Simulation summary

SevenNet-l3i5 (machine-learned potential) gives Al4 Cu1 Ru1 (I422) (-0.5% [110] uniaxial strain) a strain energy per atom of 0.117 meV per atom and a uniaxial stress (+ tensile, − compressive) of -0.505 GPa.
PET-MAD-S 1.6 (machine-learned potential) gives Ni1 Sb2 (Pnnm) ((010)-plane biaxial strain: -1%) a strain energy per atom of 2.166 meV per atom and an avg. in-plane stress (+ = tension) of -1.637 GPa.
PET-OMat-S (machine-learned potential) gives ordered Cd0.5Zn0.5Se (P63mc) ((0001)-plane biaxial strain: +3%) a strain energy per atom of 12.81 meV per atom and an avg. in-plane stress (+ = tension) of 2.439 GPa.
SevenNet-l3i5 (machine-learned potential) gives C1 Hf1 N1 Ti1 (P4/mmm) ((100)-plane biaxial strain: -0.8%) a strain energy per atom of 2.592 meV per atom and an avg. in-plane stress (+ = tension) of -4.680 GPa.
optB88-vdW predicts that cuprite (Cu2O) ((111)-plane biaxial strain: +1.2%) has a strain energy per atom of -0.086 meV per atom and an avg. in-plane stress (+ = tension) of -0.022 GPa.
DFT-PBE predicts that Ge1 O6 Si2 (C222) ((001)-plane biaxial strain: -2%) has a strain energy per atom of 4.675 meV per atom and an avg. in-plane stress (+ = tension) of -2.356 GPa.
SevenNet-l3i5 (machine-learned potential) gives Au1 In4 Ni7 (P2/m) (under +1.5% shear between [100] and [010]) a strain energy per atom of 0.157 meV per atom and a shear stress of 0.231 GPa.
DFT-PBEsol predicts that ordered In0.8Ga0.2Sb (Imm2) (under +3.6% shear between [010] and [100]) has a strain energy per atom of 1.926 meV per atom and a shear stress of 0.530 GPa.
DFT-PBEsol predicts that ordered RuGe0.5Si0.5 (P21) (+1.5% [100] uniaxial strain) has a strain energy per atom of 1.544 meV per atom and a uniaxial stress (+ tensile, − compressive) of 2.477 GPa.
DFT-PBEsol gives Nb3 O8 Zr1 (I-42m) (+1.5% biaxial strain parallel to (110), zero out-of-plane strain) a strain energy per atom of 3.980 meV per atom and an avg. in-plane stress (+ = tension) of 4.538 GPa.
GFN1-xTB (tight binding) predicts that ordered Ga0.75Al0.25As (Pmm2) ((100)-plane biaxial strain: -1%) has a strain energy per atom of 1.584 meV per atom and an avg. in-plane stress (+ = tension) of -1.124 GPa.
DFT-PBE predicts that ordered KTa0.5Nb0.5O3 (R3m) (-2.25% biaxial strain parallel to (0001), zero out-of-plane strain) has a strain energy per atom of 15.40 meV per atom and an avg. in-plane stress (+ = tension) of -9.003 GPa.
CHGNet 0.3.0 (machine-learned potential) predicts that ordered Si0.375Ge0.625 (P-43m) ((001)-plane biaxial strain: -1%) has a strain energy per atom of 0.151 meV per atom and an avg. in-plane stress (+ = tension) of -0.185 GPa.
PBE+D3(BJ) gives In2SeS (P-6m2) (-1.5% uniaxial strain along [11-20], other dimensions held) a strain energy per atom of 1.437 meV per atom and a uniaxial stress (+ tensile, − compressive) of -1.066 GPa.
GFN1-xTB (tight binding) gives CuAu-ordered Al0.5Ga0.5As (P-4m2) (+1% [100] uniaxial strain) a strain energy per atom of 0.545 meV per atom and a uniaxial stress (+ tensile, − compressive) of 0.752 GPa.
SevenNet-0+D3(BJ) (machine-learned potential) predicts that As1 Lu2 O8 P1 (I-4m2) ((100)-plane biaxial strain: -0.8%) has a strain energy per atom of 1.778 meV per atom and an avg. in-plane stress (+ = tension) of -3.024 GPa.